NaSrPd4Si4 [Cmmm] by r2SCAN → density ρ 6.05 g/cc, energy relative to competing phases 32 meV/atom, atomisation energy per atom 4.41 eV atom⁻¹, D(E_F) 0.49 per eV per atom
In2Se5 [P2_12_12_1] by r2SCAN+D4 → density ρ 5.10 g/cc, energy relative to competing phases 29 meV/atom
HgAu2SnTe4 [I-42m] by r2SCAN+rVV10 → density ρ 7.76 g/cc, energy relative to competing phases 78 meV/atom, atomisation energy per atom 2.81 eV atom⁻¹, D(E_F) 0.09 per eV per atom
Cd3Zn7Al4Se15 [P1] by r2SCAN → density ρ 4.83 g/cc, energy relative to competing phases 31 meV/atom
KAlTaO3F3 [Ima2] by r2SCAN → density ρ 4.54 g/cc, energy relative to competing phases 32 meV/atom, atomisation energy per atom 5.94 eV atom⁻¹
HfGaAlGe [I-4m2] by r2SCAN → density ρ 8.56 g/cc, atomisation energy per atom 4.52 eV atom⁻¹, D(E_F) 0.436 per eV per atom
LaPd2Ge [Pnma] by r2SCAN → density ρ 8.86 g/cc, energy relative to competing phases 3 meV/atom, atomisation energy per atom 4.92 eV atom⁻¹, D(E_F) 0.40 per eV per atom
Ag3NbO4 [P-1] by r2SCAN → density ρ 6.93 g/cc, energy relative to competing phases 54 meV/atom, atomisation energy per atom 4.61 eV atom⁻¹
Ni5Zn4Si2 [Immm] by r2SCAN → density ρ 7.69 g/cc, energy relative to competing phases 70 meV/atom, atomisation energy per atom 3.80 eV atom⁻¹, D(E_F) 0.44 per eV per atom
SmMgSi [Pnma] by r2SCAN → density ρ 4.99 g/cc, energy relative to competing phases 51 meV/atom, D(E_F) 0.52 per eV per atom
Nb4CS4 [I4/mcm], spin-paired calculation by r2SCAN → density ρ 3.58 g/cc, atomisation energy per atom 5.85 eV atom⁻¹, D(E_F) 0.339 per eV per atom
Sr3BiAs3 [P2_13] by r2SCAN+rVV10 → density ρ 5.54 g/cc, energy relative to competing phases 4 meV/atom, atomisation energy per atom 3.62 eV atom⁻¹
Fe2Pd7 [C2/m] by r2SCAN → density ρ 10.90 g/cc, energy relative to competing phases 9 meV/atom, atomisation energy per atom 4.37 eV atom⁻¹, D(E_F) 0.59 per eV per atom
Fe4BAs2 [I4/mcm] by r2SCAN → density ρ 7.46 g/cc, energy relative to competing phases 71 meV/atom, atomisation energy per atom 4.46 eV atom⁻¹, D(E_F) 0.51 per eV per atom
Ra4HgSb [Cmmm] by r2SCAN+D4 → density ρ 6.65 g/cc
praseodymium pyrosilicate [P-1] by HSE06 → density ρ 5.14 g/cc, energy relative to competing phases 16 meV/atom [lab value: Pr2Si2O7 (type A (tetragonal), P41): density 5.26 g/cm³ (293 K, pyknometer)]